Computed values

compound, case, functional, remark, result
Si-doped wurtzite AlN with Si on 6.25% of cation sites and charge-compensating vacancies on 2.08% of cation sites, "(0001) film at +3% biaxial strain, one quasi-random Al44Si3N48 cell, lowest unconstrained path found for polarization reversal in 48 formula units", DFT-r2SCAN, not checked against measurements, ferroelectric switching energy barrier 59.0 meV per formula unit
In-substituted polar orthorhombic HfO₂ with In on 6.25% of cation sites and 1.56% of the O sites vacant to compensate it, "(111) film at +2% biaxial strain, one quasi-random Hf30In2O63 cell, uniform polarization reversal with oxygen crossing the cation planes, through Pbcm", DFT-PBEsol, not checked against measurements, "ferroelectric switching energy barrier 195.6 meV per formula unit; energy of the switched state relative to the initial state, with the dopant sites unchanged 13.0 meV per formula unit; c-axis spontaneous polarization, half the polarization change on switching 71.0 μC/cm²"
Mg-substituted polar orthorhombic HfO₂ with Mg on 3.12% of cation sites and 1.56% of the O sites vacant to compensate it, "(001) film at +2% biaxial strain, one quasi-random Hf31MgO63 cell, lowest unconstrained path found for polarization reversal in 32 formula units", DFT-r2SCAN, not checked against measurements; the path passes a structure below both polar states; its saddle is one of uniform reversal, ferroelectric switching energy barrier 12.6 meV per formula unit
polar orthorhombic (Pca21) ZrO2 with Ce on 12.5% of the cation sites, "(001) film at -2% biaxial strain, one quasi-random Zr28Ce4O64 cell, uniform polarization reversal with oxygen crossing the cation planes, through Pbcm", r2SCAN+rVV10, not checked against measurements, "ferroelectric switching energy barrier 118.6 meV per formula unit; energy of the switched state relative to the initial state, with the dopant sites unchanged -0.2 meV per formula unit; c-axis spontaneous polarization, half the polarization change on switching 70.2 μC/cm²"
In-substituted polar orthorhombic ZrO₂ with In on 6.25% of cation sites and 1.56% of the O sites vacant to compensate it, "(001) film at 0% biaxial strain, one quasi-random Zr30In2O63 cell, lowest unconstrained path found for polarization reversal in 32 formula units", DFT-PBEsol, not checked against measurements; its saddle is one of uniform reversal, ferroelectric switching energy barrier 30.6 meV per formula unit
"polar orthorhombic (Pca21) Hf0.5Zr0.5O2 with La on 6.25% of the cation sites, Ce on 3.12% of the cation sites and compensating vacancies on 1.56% of the O sites", "stress-free, one quasi-random Zr15Hf14La2CeO63 cell, uniform polarization reversal through the tetragonal structure", DFT-r2SCAN, not checked against measurements; the tetragonal structure is distorted, "ferroelectric switching energy barrier 48.6 meV per formula unit; energy of the switched state relative to the initial state, with the dopant sites unchanged 32.6 meV per formula unit; c-axis spontaneous polarization, half the polarization change on switching 43.5 μC/cm²"
wurtzite AlN with Ca on 8.33% of the cation sites and Sn on 8.33% of the cation sites, "stress-free, one quasi-random Al40Ca4Sn4N48 cell, lowest unconstrained path found for polarization reversal in 48 formula units", HSE06 on r2SCAN+rVV10 geometries, not checked against measurements, ferroelectric switching energy barrier 74.0 meV per formula unit
Sn-doped polar orthorhombic Hf₀.₅Zr₀.₅O₂ (Pca2₁) with Sn on 6.25% of cation sites, "(001) film at +2% biaxial strain, one quasi-random Hf15Zr15Sn2O64 cell, uniform polarization reversal with oxygen crossing the cation planes, through Pbcm", r2SCAN+rVV10, not checked against measurements, "ferroelectric switching energy barrier 159.5 meV per formula unit; energy of the switched state relative to the initial state, with the dopant sites unchanged 0.9 meV per formula unit; c-axis spontaneous polarization, half the polarization change on switching 74.1 μC/cm²"
"wurtzite AlN alloyed with Zn and Hf at 16.7% and 16.7% of the cation sites, respectively", "(0001) film at 0% biaxial strain, one quasi-random Al32Zn8Hf8N48 cell, lowest unconstrained path found for polarization reversal in 48 formula units", DFT (LDA), not checked against measurements, ferroelectric switching energy barrier 74.9 meV per formula unit
Ti-doped polar orthorhombic HfO₂ (Pca2₁) with Ti on 12.5% of cation sites, "(001) film at 0% biaxial strain, one quasi-random Hf28Ti4O64 cell, uniform polarization reversal through the tetragonal structure", DFT-PBEsol, not checked against measurements, "ferroelectric switching energy barrier 55.0 meV per formula unit; energy of the switched state relative to the initial state, with the dopant sites unchanged 2.2 meV per formula unit; c-axis spontaneous polarization, half the polarization change on switching 55.0 μC/cm²"
polar orthorhombic (Pca21) Hf0.25Zr0.75O2 with Ti on 3.12% of the cation sites, "stress-free, one quasi-random Zr24Hf7TiO64 cell, uniform polarization reversal with oxygen crossing the cation planes, through Pbcm", DFT-PBEsol, not checked against measurements, "ferroelectric switching energy barrier 136.1 meV per formula unit; energy of the switched state relative to the initial state, with the dopant sites unchanged 0.1 meV per formula unit; c-axis spontaneous polarization, half the polarization change on switching 67.2 μC/cm²"
La-substituted polar orthorhombic HfO₂ with La on 6.25% of cation sites and 1.56% of the O sites vacant to compensate it, "(111) film at -1% biaxial strain, one quasi-random Hf30La2O63 cell, uniform polarization reversal with the polar and spacer layers swapping roles", DFT-r2SCAN, not checked against measurements, "ferroelectric switching energy barrier 68.9 meV per formula unit; energy of the switched state relative to the initial state, with the dopant sites unchanged 30.8 meV per formula unit; c-axis spontaneous polarization, half the polarization change on switching 48.5 μC/cm²"
"Ca- and Ta-codoped o-HfO₂ (Pca2₁), Ca at 3.12% and Ta at 6.25% of the cation sublattice", "stress-free, one quasi-random Hf29Ta2CaO64 cell, uniform polarization reversal with the polar and spacer layers swapping roles", DFT-r2SCAN, not checked against measurements; another path to the same state is lower, ferroelectric switching energy barrier 55.2 meV per formula unit
wurtzite GaN with Zn on 16.7% of the cation sites and Ti on 16.7% of the cation sites, "(0001) film at 0% biaxial strain, one quasi-random Ga32Zn8Ti8N48 cell, uniform polarization reversal through the layered hexagonal structure", DFT (LDA), not checked against measurements, "ferroelectric switching energy barrier 402.5 meV per formula unit; energy of the switched state relative to the initial state, with the dopant sites unchanged -0.7 meV per formula unit; c-axis spontaneous polarization, half the polarization change on switching 132.6 μC/cm²"
Si-doped polar orthorhombic Hf₀.₇₅Zr₀.₂₅O₂ (Pca2₁) with Si on 3.12% of cation sites, "stress-free, one quasi-random Hf23Zr8SiO64 cell, lowest unconstrained path found for polarization reversal in 32 formula units", HSE06 on r2SCAN+rVV10 geometries, not checked against measurements, ferroelectric switching energy barrier 17.5 meV per formula unit
polar orthorhombic (Pca21) HfO2 with Li on 6.25% of the cation sites and compensating vacancies on 4.69% of the O sites, "stress-free, one quasi-random Hf30Li2O61 cell, uniform polarization reversal with oxygen crossing the cation planes, through Pbcm", DFT-r2SCAN, not checked against measurements, "ferroelectric switching energy barrier 182.0 meV per formula unit; energy of the switched state relative to the initial state, with the dopant sites unchanged 25.3 meV per formula unit; c-axis spontaneous polarization, half the polarization change on switching 69.7 μC/cm²"